Simulation summary

We ran r2SCAN + T-matrix and Boltzmann transport on an Y atom occupying a C lattice site (Y$_{C}$) in 4H-SiC (4H polytype, C k site, charge state +3, off-site Y resembling an interstitial-vacancy pair, free-carrier scattering neglected, defect concentration 1×10²⁰ cm⁻³, directionally averaged) (remark: this method missed its lab check on dopants that give free carriers; the defect's scattering is probably a little low) and found that its lattice contribution to the thermal conductivity at 200 K is 201 W/(m·K), its lattice contribution to the thermal conductivity at 400 K is 94.3 W/(m·K) and its lattice contribution to the thermal conductivity at 600 K is 67.5 W/(m·K).
We ran LAK on r2SCAN geometries on a Zn atom (neighbours O at 1.94, 1.96 and 2.00 Å; H at 1.68 Å; nearest metal Zn at 3.06 Å; 1.68 Å from the defect) at an O vacancy holding one H (charge +1; as H on metal; the missing O was bonded to 3 In and 1 Zn; nearest metals Zn at 1.7 Å, In at 2.2 Å, In at 2.5 Å, In at 2.6 Å and In at 3.4 Å) in a-InGaZnO (In:Ga:Zn = 3:1:2) (remark: such values missed their lab check; a learned potential made the glass; includes a lasting rearrangement of the glass) and found that its ⁶⁷Zn NMR quadrupolar coupling parameter C_Q is 15.5 MHz and its electric-field-gradient (EFG) asymmetry η is 0.82.
We ran LAK on a Ta vacancy in a stack of amorphous Al2O3 between TaN(001) electrodes with 4.8 more O per nm² (topmost electrode plane facing the oxide at interface 1, 5 N + 1 O ligands, N$_s$ = 8.0×10¹³ cm⁻²) (remark: one site in one model; only its sign was checked against measurements) and found that its change in the barrier to electrons at the gate electrode (positive when the effective work function goes up) is 0.23 eV.
When an In atom (bonded to 4 O; to 5 O without the defect; 2.59 Å from the defect) at an O vacancy (charge 0; the missing O was bonded to 2 In and 2 Ga; nearest metals In at 1.6 Å, Ga at 2.0 Å, Ga at 2.4 Å, In at 2.6 Å and Zn at 2.9 Å) in a-InGaZnO$_4$ is calculated with r²SCAN (remark: not checked against measurements; a learned potential made the glass; with the core hole its sign may differ), the In 1s binding energy shift without final-state effects, relative to the In average in the defect-free film is 0.13 eV and the defect-induced initial-state shift in the In 1s binding energy of the same atom is 0.29 eV.
When the gas-phase reaction GeCl(OiPr)3 → Ge(OiPr)3 + Cl is calculated with a collision-limit estimate on ωB97M(2)//PBE0-D3(BJ) (remark: not checked against measurements), the common logarithm of an upper bound on the high-pressure-limit rate constant in s⁻¹ at 200 °C is -28.0, the common logarithm of an upper bound on the high-pressure-limit rate constant in s⁻¹ at 300 °C is -20.0 and the common logarithm of an upper bound on the high-pressure-limit rate constant in s⁻¹ at 400 °C is -14.4.
We ran r2SCAN+rVV10//rev-vdW-DF2 on C$_2$H$_5$* → CH$_3$CH* + H* on C49 TiSi$_2$(021) (Si-terminated, a < c < b setting) (remark: the same calculation in rev-vdW-DF2 missed its lab check) and found that its activation barrier relative to the adsorbed reactant is 1.03 eV.
When an N atom (bonded to 3 Si at 1.77 to 1.82 Å; 1.0 Å into the 4H-SiC from the interface at the C face (000-1) of 4H-SiC) in a stack of nitrided SiO$_2$/4H-SiC (polar faces) is calculated with PBEsol ΔSCF on HSE06 geometries (remark: atoms' shifts narrowly missed their lab check; one small model of the interface), the N 1s binding energy relative to the 4H-SiC valence band maximum, calibrated to one measured line is 397.00 eV.
When the gas-phase dissociative ionization e⁻ + PCl2(NHtBu) → PCl(NHtBu)⁺ + Cl + 2 e⁻ is calculated with B2GP-PLYP-D3(BJ)//ωB97X-D3(BJ) (remark: not checked against measurements), the thermochemical threshold at 0 K is 9.91 eV.
We ran rev-vdW-DF2 on surface-bound IrH(PF$_3$)$_2$ on IrSi (011) in the b < a < c axis setting, Si-terminated and found that its d(Ir_ads–Si_surf), shortest is 2.34 Å, its shortest Ir-Ir bond length at the adsorbate/surface interface is 2.79 Å, its d(H_ads–Si_surf), shortest is 1.73 Å, its Ir–P bond length in the adsorbate is 2.19 Å, its max. F-P bond length (adsorbate) is 1.58 Å and its Ir–H bond length in the adsorbate is 1.77 Å.
We ran r2SCAN+rVV10 on the WSi$_2$(001)/Pca2_1-Hf$_{0.5}$Zr$_{0.5}$O$_2$(001)/WSi$_2$(001) junction in short circuit with Si termination of both electrodes (8 cation planes thick, ordered alloy, tetragonal WSi2 strained to fit the film, abrupt single-domain model, polarization counted from cubic fluorite, polarized from bottom to top, with one O moved from the film's outermost layer into the electrode at the top interface, one per 53 Å², neutral cell) (remark: not checked against measurements) and found that its vacancy–Zr NN distance in the optimized structure is 1.98 Å, its vacancy–W NN distance in the optimized structure is 2.54 Å, its vacancy–O NN distance in the optimized structure is 2.14 Å, its vacancy–Hf NN distance in the optimized structure is 2.17 Å, its distance from the moved O to the nearest W (after relaxation) is 2.15 Å and its distance from the moved O to the nearest Si (after relaxation) is 1.66 Å.
We ran PBEsol on the band of the scissor of CH2 bonded to C and N (mixed with the antisymmetric deformation of CH3 bonded to C; antisymmetric deformation of CH3 bonded to N; 2 modes per cell) at the reacting site after the step Hf(NEtMe)4 → Hf(NEtMe)3* + NEtMe* on clean silicon (100) surface with p(2×2) dimer buckling (in-plane cell area of 1.2 nm²) (remark: not checked against measurements; the product may have lower forms) and found that its IR band intensity per simulation cell (electric field along the surface normal) is 4.2 km/mol.
We ran transition-state theory on r2SCAN-D4//PBE0-D3(BJ) on the gas-phase reaction TiCl3(OEt) → TiHCl3 + MeCHO (remark: not checked against measurements; the saddle lies below the separated products) and found that its log10(k∞/s⁻¹) at 200 °C is -12.6, its log10(k∞/s⁻¹) at 300 °C is -8.0 and its log10(k∞/s⁻¹) at 400 °C is -4.8.
We ran scalar-relativistic PBE0 on a pair of neutral He and Re atoms in vacuum (lowest state found, referenced to the free atoms) (remark: not checked against measurements) and found that its V(r = 0.35 Å) is 681.3 eV, its V(r = 0.4 Å) is 482.0 eV, its V(r = 0.45 Å) is 347.7 eV and its V(r = 0.5 Å) is 254.9 eV.
When SiH3CH2CHCH2 adsorbed on Si-terminated CoSi2(111) is calculated with r2SCAN+rVV10//rev-vdW-DF2 (remark: the same calculation in rev-vdW-DF2 missed its lab check), the adsorption energy (negative values indicate binding) is -0.99 eV and the formation energy relative to CH$_4$(g), SiH$_4$(g) and H$_2$(g) is 2.41 eV.
When the N interstitial neighboring the N interstitial (N$_{i}$–N$_{i}$) in m-HfO$_2$ (charge +1, spin 1/2, about C1 symmetry, nucleus: Hf with 7 O at 2.04 to 2.52 Å and 2 N at 2.12 to 2.64 Å, 2.12 Å from the atom with the most spin) is calculated with r2SCAN on HSE06 geometries (remark: this charge is never the stable one; the isotropic part lacks core polarization), the isotropic hyperfine coupling constant of ¹⁷⁷Hf is 35.8 MHz and the axial part (A∥ − A$_{iso}$)/2 of the ¹⁷⁷Hf hyperfine tensor is 3.13 MHz.
When Rh(111) under 3% of biaxial compression is calculated with PBEsol, the d-band centre of top-layer Rh with respect to E$_F$ is -2.06 eV.
We ran r2SCAN-D4//ωB97X-D3(BJ) on the polar dissociation of an isolated HCS molecule to CS⁺ and H⁻ by electron impact (remark: not checked against measurements) and found that its thermochemical threshold at 0 K is 12.90 eV.
We ran r2SCAN+rVV10 on the reaction [C5H7O2]* + MoO2Cl2 → Cl* + [C5H7O2]MoO2Cl* at a full inhibitor layer of acetylacetone (enol) (bound by Hacac → C5H7O2* + ½ H2; 3.3 per nm²) on bare Mo(110) surface (A = 1.54 nm² per cell) (remark: not checked against measurements) and found that its ΔE$_{rxn}$ (separated reactants → adsorbed products) is -0.43 eV.
When titanium-doped ZrO$_2$ in the polar Pca2_1 phase, Ti on 6.25% of cation sites (one Zr$_{30}$Ti$_2$O$_{64}$ quasi-random supercell as a single-domain (111) film, equibiaxial strain of 0%, Voigt axes set with 1 on the long axis and 3 on the polarization vector counted from the fluorite structure) is calculated with r²SCAN (remark: not checked against measurements), the 33 component of the piezoelectric stress tensor e is -2.02 C m⁻², the 31 component of the piezoelectric stress tensor e is -3.17 C m⁻², the 32 component of the piezoelectric stress tensor e is -2.55 C m⁻², the 15 component of the piezoelectric stress tensor e is -0.53 C m⁻² and the 24 component of the piezoelectric stress tensor e is 0.65 C m⁻².
When an N vacancy near the interface of SiO$_2$ on Si$_3$N$_4$ (a-Si$_3$N$_4$ side, 6.2 Å from interface 2, site with 3 Si nearest neighbors) is calculated with HSE06 (remark: one site in one model; this method missed its lab check), the vertical defect level above the valence band edge of amorphous Si$_3$N$_4$, charge state 0 to -1 is 3.74 eV, the ionic relaxation energy in charge state -1 after a vertical transition from charge state 0 is 1.01 eV, the vertical defect level above the valence band edge of amorphous Si$_3$N$_4$, charge state -1 to 0 is 1.71 eV, the ionic relaxation energy in charge state 0 after a vertical transition from charge state -1 is 1.03 eV and the ΔQ = (Σ m$_i$ ΔR_i²)^½ between charge states 0 and -1 is 2.0 amu^½ Å.
We ran ωB97M-V/C-PCM//B3LYP-D4 on NH$_3$ attack on a Ge(OH)$_3$-OGe(OH)$_3$ cluster representing GeO$_2$ with Ge–O bond rupture in aqueous medium (plus 3 explicit H2O, etchant conc. 1 M, proceeding associatively) (remark: this method missed its lab check) and found that its complexation free energy at 25 °C (reactant complex minus separated reactants) is 9.1 kJ mol⁻¹, its Gibbs free energy of the first transition state (Ge-N bond formation) relative to the separated reactants at 25 °C is 24.1 kJ mol⁻¹, its ΔG of the first intermediate (adduct) vs. separated reactants at 25 °C is -4.3 kJ mol⁻¹, its Gibbs energy of the Ge–O bond-forming transition state (TS2) at 25 °C measured from the reactants at infinite separation is 25.7 kJ mol⁻¹, its Gibbs free energy of the second intermediate (adduct) relative to the separated reactants at 25 °C is 14.6 kJ mol⁻¹ and its G$_{rel}$ of the 3rd TS (2 H transfers, T = 25 °C, separated reactants as reference) is 53.1 kJ mol⁻¹.
When the H interstitial (H$_{i}$) in beta-Ga$_2$O$_3$ [C2/m] (1×10²⁰ cm⁻³ of defects in the +1 charge state, neglecting phonon-carrier scattering) is calculated with PBEsol (partly with r2SCAN force constants) + T-matrix and Boltzmann transport (remark: the same calculation in r2SCAN missed its lab check on dopants that give free carriers; the defect's scattering is probably a little low; rough, as an atom is too loosely held to be harmonic), the average rate of phonon scattering by defects at 1.5 THz from bond-stiffness changes alone is 1.4 ns⁻¹, the average rate of phonon scattering by defects at 2 THz from bond-stiffness changes alone is 41 ns⁻¹, the average rate of phonon scattering by defects at 3 THz from bond-stiffness changes alone is 21 ns⁻¹, the average rate of phonon scattering by defects at 4 THz from bond-stiffness changes alone is 35 ns⁻¹ and the average rate of phonon scattering by defects at 6 THz from bond-stiffness changes alone is 55 ns⁻¹.
When the reaction TaCp(CO)* → Ta(CO)* + (Cp)* on Si-terminated TaSi2(10-12) is calculated with optB88-vdW//rev-vdW-DF2 (remark: the same calculation in rev-vdW-DF2 missed its lab check; the surface itself rearranges; the barrier may be too low, as DFT didn't follow the whole path; a much lower path may exist; DFT didn't follow the whole path), the activation barrier relative to the adsorbed reactant is 3.47 eV.
We ran optB88-vdW//rev-vdW-DF2 on CH3CC adsorbed on Si-terminated hexagonal MoSi2(10-11) (remark: the same calculation in rev-vdW-DF2 missed its lab check) and found that its formation energy (reference species: CH$_4$(g), H$_2$(g)) is 2.87 eV.
When the reaction Al(N(CH3)2)2(Cp)* → Al(N(CH3)2)2* + (Cp)* on Al/Ir-terminated IrAl(110) is calculated with RPBE//rev-vdW-DF2 (remark: the barrier may be too low, as DFT didn't follow the whole path), the activation barrier relative to the adsorbed reactant is 0.43 eV and the E$_{TS}$ − E(gas-phase reactant) is -0.85 eV.
When an antiparallel bilayer of PtSe2 on HfSe2 midway between AbC AcB and AbC BaC stacking (stacking listed bottom to top, anions in uppercase, layers strained to a common in-plane lattice constant) is calculated with r2SCAN+rVV10 (remark: not checked against measurements), the total energy relative to the AbC AcB stacking is 23.30 meV per unit cell, the vdW gap d$_{vdW}$ (atomic plane to atomic plane) is 3.245 Å and the electrostatic potential of the top vacuum region relative to the bottom one is -53.4 mV.
When gaseous Zn(iBu) (name: isobutylzinc) is calculated with ωB97X-D3(BJ), the zero point energy (ZPE) is 3.287 eV.
We ran r2SCAN+rVV10 on the reaction SiH2(NEt2)2 → SiH2(NEt2)* + NEt2* (SiH2(NEt2)2 = bis(diethylamino)silane) on bare W(110) surface (A = 1.13 nm² per cell) (remark: this method missed its lab check on barriers; crowded by its periodic images) and found that its surface reaction barrier starting from the adsorbed state is 0.41 eV and its E$_{TS}$ relative to the separated reactants is -3.66 eV.
When a pair of neutral Ar and Ba atoms in vacuum (lowest state found, referenced to the free atoms) is calculated with scalar-relativistic r2SCAN (remark: not checked against measurements), the V(r = 1.2 Å) is 91.83 eV, the V(r = 1.3 Å) is 65.04 eV, the V(r = 1.4 Å) is 46.84 eV, the V(r = 1.5 Å) is 33.91 eV, the V(r = 1.6 Å) is 24.40 eV and the V(r = 1.8 Å) is 12.75 eV.
When the reaction [C2H3O2]* + Hf(NMe2)4 → NMe2* + [C2H3O2]Hf(NMe2)3* (Hf(NMe2)4 = tetrakis(dimethylamido)hafnium) at a full inhibitor layer of acetic acid (bound by AcOH + OH* → C2H3O2* + H2O; 5.7 per nm²) on wurtzite CoO(0001) with 5.7 bridging OH per nm² (a model of cobalt's native oxide) (1.40 nm² cell) is calculated with optB88-vdW//r2SCAN+rVV10 (remark: not checked against measurements; an unconfirmed saddle; this method nearly closes the oxide's gap), the E$_{TS}$ relative to the separated reactants is 0.78 eV and the surface reaction barrier starting from the adsorbed state is 1.52 eV.
We ran B2GP-PLYP-D3(BJ)//ωB97X-D3(BJ) on the gas-phase ion-pair formation e⁻ + HfEt(NMe2) → HfEt⁺ (rearranged) + NMe2⁻ + e⁻ (remark: not checked against measurements; the spin-orbit correction may lower a closed shell slightly too much) and found that its thermochemical threshold at 0 K is 9.92 eV.
When one CO2 molecule on free-standing monolayer h-BN with a triangular nine-atom hole (six B and three N) whose 9 rim atoms each carry one H (in the van der Waals well) is calculated with r2SCAN+rVV10, the centre-of-mass distance to the sheet's mid-plane is 1.65 Å, the lateral dist. from CoM to defect center is 1.80 Å, the acute angle between the molecule's axis and the sheet's normal is 63 degrees, the net Bader charge on the molecule is -0.02 e, the smallest separation between carbon in the molecule and nitrogen in the sheet is 2.99 Å and the smallest separation between oxygen in the molecule and hydrogen in the sheet is 2.50 Å.